Simulation summary

Sc6PtCu5 in Cmmm, (0 1 0)-oriented surface, 13.6 Å thick layer by PET-OMat-S (machine-learned potential) => surface formation energy 1.2 J m⁻²
YNiSi in I41md, neutral Y vacancy, 30-atom cell by BEEF-vdW => density of electronic states g(E) within roughly 0.4 eV on either side of the Fermi level 0.731 states/eV per atom
BaMgS2, (001)-oriented slab, about 9 Å thick, orientation given in the ordered crystal's axes, with lead in place of the outermost barium by DFT-r2SCAN => calculated E_g (direct) 2.105 eV
YSc2N3 in P21/m, (1 0 0)-oriented surface, 11.3 Å thick layer by DFT-HSE06 => average distance from each atom to its closest neighbor 2.146 Å, slab thickness d between the centres of the outermost atoms 10.06 Å, closest atom–atom distance 1.983 Å
CaGe2P2 in R-3m by DFT (LDA) => average volume per atom 20 Å³ per atom
Sc8FeCu2 in C2/m, (1 1 0)-oriented surface, 8.9 Å thick layer by DFT (LDA) => electron work function 3.3 eV
NbCr2Se6 in C2/m, neutral vacancy on the Cr sublattice (V_Cr), calculated in a cell of 27 atoms by r2SCAN+rVV10 => mean outward displacement of first-shell atoms from the defect site -0.197 Å, maximum host-atom displacement Δr_max 1.579 Å
Ag4Sn in I4/m, (1 1 0)-oriented surface, 9.2 Å thick layer by HISS => calculated band-gap energy 0.0 eV
GeSb2Te4 in R3m by r2SCAN+rVV10 => unit-cell edge length a 4.227 Å, unit-cell parameter c 42.86 Å
Li2BrI in Cm, (0 1 0)-oriented surface, 10.8 Å thick layer by HISS => calculated band-gap energy 5.9 eV
Y8Te in P-62m, neutral Y vacancy (13-fold site), 27-atom cell, Y-rich by PET-OMat-S (machine-learned potential) => formation energy E_f 1.7 eV
MnFe2Pt in I4/mmm, Ni substituting for Fe, 1 in 18 by DFT-PBEsol (remark: not the ground state) => unit-cell edge length a 3.590 Å, unit-cell parameter c 7.895 Å, mean dopant-site bond length (CN = 12) 2.608 Å, lattice volume change on a per-atom basis -0.329 %